Na2BrCl in P4/mmm by LDA (remark: doubtful: it includes the strain energy of another functional's geometry) -> ΔH_mix relative to NaCl (Fm-3m) and NaBr (Fm-3m) 12.82 meV/atom